DFT results

[vdW-DF2] AsP in P2_1/m (remark: doubtful: it includes the strain energy of another functional's geometry): formation energy from the elements = 0.17 eV per atom